First-principles data

Compound & Space group & Case & Functional & Remark & E$_{surf}$ [J/m^2] \\
\hline
Ru$_3$Zr$_2$Hf & P$\bar{3}$m1 & (10$\bar{1}$0) surface, 7.9 Å film & HSE06 hybrid DFT & doubtful: it includes the strain energy of another functional's geometry & 2.69 \\
Sn$_6$CuAu$_3$Ni$_2$ & P$\bar{3}$1m & (11$\bar{2}$0) surface, 3.6 Å film & HSE06 hybrid DFT & doubtful: it includes the strain energy of another functional's geometry & 0.74 \\
PbGaIO$_6$ & P312 & (11$\bar{2}$0) surface, 7.8 Å film & r2SCAN+rVV10 & - & 1.27 \\
Rh$_2$B & Pnma & (010) surface, 3.8 Å film & WC & doubtful: it includes the strain energy of another functional's geometry & 2.11 \\
Ba$_4$SbTe$_2$Br & I4/mmm & (100) surface, 10.3 Å film & DFT-LDA & doubtful: it includes the strain energy of another functional's geometry & 0.35 \\
Pt$_2$Nb & Immm & (100) surface, 5.6 Å film & HSE03+SOC & doubtful: it includes the strain energy of another functional's geometry & 2.43 \\
ordered Hf$_{0.5}$Zr$_{2.5}$In$_2$ & P4/mmm & (110) surface, 6.6 Å film & HSE06 hybrid DFT & doubtful: it includes the strain energy of another functional's geometry & 1.52 \\
Ir$_6$NbTi$_5$ & Immm & (001) surface, 12.2 Å film & HISS & doubtful: it includes the strain energy of another functional's geometry & 3.17 \\
Cu2HfS3 & P21/m & (100) surface, 12.1 Å film & r2SCAN meta-GGA & - & 0.33 \\
La$_6$GeSe$_5$ & C2/m & (010) surface, 6.4 Å film & r2SCAN meta-GGA & - & 0.86 \\
Au$_2$Ca$_2$Ba & Cmc2$_1$ & (010) surface, 14.6 Å film & DFT-LDA & doubtful: it includes the strain energy of another functional's geometry & 0.72 \\
Al$_2$MgGeN$_4$ & I$\bar{4}$2m & (100) surface, 4.5 Å film & r2SCAN+SOC & doubtful: it includes the strain energy of another functional's geometry & 3.72 \\
HgPb$_2$O$_2$Cl$_2$ & C2/m & (010) surface, 7.8 Å film & DFT (PBEsol) & - & 0.33 \\
Ga$_2$Mg & I4/mmm & (110) surface, 6.4 Å film & PET-OMat-S (machine-learned potential) & - & 0.54 \\
ordered Mg$_{0.5}$Cd$_{0.5}$S & Pmc2$_1$ & (010) surface, 21.1 Å film & HSE06 hybrid DFT & - & 0.41 \\
GaTi$_3$ & Pmmn & (100) surface, 4.6 Å film & r2SCAN+rVV10 & - & 2.22 \\
Sc2ZrCoCu2Al3 & Amm2 & (010) surface, 17.0 Å film & DFT-LDA & doubtful: it includes the strain energy of another functional's geometry & 1.72 \\
Fe3B2 & P4/mbm & (101) surface, 5.0 Å film & HSE06 hybrid DFT & doubtful: it includes the strain energy of another functional's geometry & 3.10 \\
Cu$_5$RuTi$_6$ & Cmm2 & (010) surface, 13.1 Å film & HSE06 hybrid DFT & doubtful: it includes the strain energy of another functional's geometry & 1.80 \\
Cr$_4$Mo & I4/m & (100) surface, 16.1 Å film & DFT (PBEsol) & - & 3.51 \\
IrSr$_2$N$_2$ & I4/mmm & (001) surface, 18.6 Å film & vdW-DF-cx & doubtful: it includes the strain energy of another functional's geometry & 0.88 \\
VCsCl$_6$ & F$\bar{4}$3m & (110) surface, 17.7 Å film & HSE06 hybrid DFT & - & 0.03 \\
GaNiLa$_2$Si$_2$ & Imm2 & (010) surface, 8.4 Å film & rMS-RPBEl & doubtful: it includes the strain energy of another functional's geometry & 1.26 \\
Cs$_2$PoI$_6$ & Fm$\bar{3}$m & (111) surface, 13.5 Å film & DFT (PBEsol) & - & 0.05 \\